α-quartz SiO2 (space group P3221) / r²SCAN / bulk modulus K: 38 GPa; vs expt.: bulk modulus 37 GPa (quartz, adiabatic)